compound & space group & theory & hyperbolic bandwidth [eV] & avg. Im ε$_{inter}$ for λ from 800 to 2500 nm \\
\hline
Ag$_{2}$Ga$_{3}$Al$_{4}$ & C2/m & r2SCAN meta-GGA & 0.00 & 86 \\
SrCaLa$_{2}$Te$_{4}$ & P2/m & r2SCAN+rVV10 & 0.00 & 3.2 \\
YZrCu$_{4}$ & Pmmm & r2SCAN meta-GGA & 0.00 & 52 \\
Zr$_{2}$As & P$\bar{6}$2m & r2SCAN meta-GGA & 0.00 & 36 \\
ordered Mg$_{0.8}$Zn$_{0.2}$ & I4/m & r2SCAN meta-GGA & 0.00 & 72 \\
Sc$_{2}$PtCuAl$_{4}$ & Amm2 & r2SCAN meta-GGA & 0.00 & 31 \\
Y8PTe4Se3 & R-3m & r2SCAN+rVV10 & 0.63 & 20 \\
BaPd4Ge4 & I4/m & r2SCAN meta-GGA & 0.00 & 35 \\
RbMnSe2 & I-4m2 & r2SCAN+rVV10 & 0.00 & 4.7 \\
AuSc6S4 & Cmcm & r2SCAN meta-GGA & 0.00 & 30 \\
La$_{5}$Pd$_{2}$Ga & I4/mcm & r2SCAN meta-GGA & 0.00 & 56 \\
Sr$_{3}$Y$_{3}$MgSe$_{8}$ & R$\bar{3}$m & r2SCAN+rVV10 & 0.00 & 0.26 \\
Sc$_{2}$PdO & C2/m & r2SCAN meta-GGA & 0.00 & 24 \\
Ba$_{2}$Pd$_{4}$ZnSn$_{3}$ & P$\bar{4}$m2 & r2SCAN meta-GGA & 0.00 & 35 \\
Ag$_{3}$Zn$_{2}$Al$_{2}$ & P$\bar{1}$ & r2SCAN meta-GGA & 0.00 & 51 \\
CaMg$_{4}$Cu & Pmma & r2SCAN meta-GGA & 0.00 & 40 \\
Cu$_{8}$Ga & I4/mmm & r2SCAN meta-GGA & 0.00 & 19 \\
Y2Ru5ZnB2 & P4/mbm & r2SCAN meta-GGA & 0.00 & 43 \\
LaCuGaGe2 & I-4m2 & r2SCAN meta-GGA & 0.00 & 30 \\
Pd$_{2}$InSi & P2$_{1}$/c & r2SCAN meta-GGA & 0.00 & 36 \\
LaScRuO6 & P312 & r2SCAN meta-GGA & 0.04 & 1.8 \\
Sc$_{5}$GaAl$_{2}$ & I4/mcm & r2SCAN meta-GGA & 0.00 & 41 \\
Sr2RhGe & R3m & r2SCAN+rVV10 & 0.42 & 16 \\
ScAu$_{4}$Zn$_{6}$ & P$\bar{6}$m2 & r2SCAN meta-GGA & 0.00 & 59 \\
InCrSeF$_{2}$ & P4/mmm & r2SCAN meta-GGA & 0.38 & 2.5 \\
InAl$_{5}$ & C2/m & r2SCAN meta-GGA & 0.00 & 77 \\
SrNiAuGa$_{2}$ & P4/nmm & r2SCAN meta-GGA & 0.00 & 38 \\
ScGaGe & Cmcm & r2SCAN meta-GGA & 0.00 & 42 \\
PdCuSb$_{4}$ & P2$_{1}$/c & r2SCAN meta-GGA & 0.00 & 49 \\
PrGeSi & Imma & r2SCAN meta-GGA & 0.00 & 43 \\
Ca2PtCu & P21/m & r2SCAN meta-GGA & 0.00 & 21 \\
NaCu$_{4}$S$_{4}$ & P$\bar{3}$m1 & r2SCAN meta-GGA & 0.69 & 2.5 \\